DFT results

F<sub>2</sub>LuO<sub>6</sub>ScSe<sub>2</sub> (space group Pm); SevenNet-l3i5 (machine-learned potential) (remark: doubtful: the cell and its end members may not have kept one structure); mixing enthalpy with respect to P21/m ScSeO<sub>3</sub>F and P21/m LuSeO<sub>3</sub>F: 6.462 meV atom⁻¹